DFT results

compound	space group	case	functional	remark	result
IrSbS	Pca2$_1$, No. 29	conduction-band electrons	HSE06 + spin-orbit coupling	-	peak τ-scaled power factor σS²/τ at 300 K 3.4 ×10¹⁰ W/(m K² s); peak τ-scaled power factor σS²/τ at 600 K 13 ×10¹⁰ W/(m K² s); peak τ-scaled power factor σS²/τ at 900 K 29 ×10¹⁰ W/(m K² s)
AlPO4·2H2O	P21/c	-	r2SCAN	-	mass-specific isochoric heat capacity at 298 K 0.976 J/g·K
monoclinic CoGe	C2/m	-	r2SCAN	-	free-carrier plasma frequency 4.4 eV; square root of the mean-square Fermi velocity 0.46 ×10⁶ m/s; Fermi-level density of states g(E$_F$) summed over spin 0.47 per eV per atom; Eliashberg coupling constant λ 0.28; transport e-ph coupling strength (λ$_{tr}$) 0.26; phonon energy ħω where cumulative λ$_{tr}$(ω) reaches λ$_{tr}$/2 18 meV
SrMg$_2$N$_2$	P-3m1, No. 164	holes	r2SCAN + spin-orbit coupling	-	Seebeck coefficient at 600 K and a carrier concentration of 1e+18 cm⁻³ 785 μV/K; Seebeck coefficient at 600 K and a carrier concentration of 1e+19 cm⁻³ 587 μV/K; Seebeck coefficient at 600 K and a carrier concentration of 1e+20 cm⁻³ 390 μV/K; Seebeck coefficient at 600 K and a carrier concentration of 1e+21 cm⁻³ 204 μV/K
Ag$_2$SnSiTe$_4$	Fmm2, No. 42	-	HSE06 + spin-orbit coupling	-	undoped thermopower at 600 K with ∇T along a -309 μV/K; undoped thermopower at 900 K with ∇T along a -216 μV/K; intrinsic b-axis thermopower at 600 K 287 μV/K; intrinsic b-axis thermopower at 900 K 182 μV/K; Seebeck coefficient along c at zero doping and T = 600 K -177 μV/K; Seebeck coefficient along c at zero doping and T = 900 K -136 μV/K
CrTeSe$_4$	C2/m, No. 12	600 K	r2SCAN+rVV10	-	frequency below which phonons contribute 50% of κ$_L$ 49 cm^-1; frequency below which phonons contribute 90% of κ$_L$ 99 cm^-1
cubic double perovskite barium magnesium tungstate	-	conduction-band electrons	r2SCAN + spin-orbit coupling	-	Seebeck coefficient at 900 K and a carrier concentration of 1e+18 cm⁻³ -777 μV/K; Seebeck coefficient at 900 K and a carrier concentration of 1e+19 cm⁻³ -579 μV/K; Seebeck coefficient at 900 K and a carrier concentration of 1e+20 cm⁻³ -381 μV/K; Seebeck coefficient at 900 K and a carrier concentration of 1e+21 cm⁻³ -188 μV/K
β-K$_2$Hg$_3$Ge$_2$S$_8$	-	-	r2SCAN+rVV10 and r2SCAN	signs depend on the cell's orientation	piezoelectric tensor component e$_{14}$ 0.07 C/m²; piezoelectric tensor component e$_{16}$ -0.04 C/m²; piezoelectric tensor component e$_{21}$ -0.03 C/m²; piezoelectric tensor component e$_{22}$ 0.05 C/m²; piezoelectric tensor component e$_{23}$ 0.08 C/m²; piezoelectric tensor component e$_{25}$ 0.03 C/m²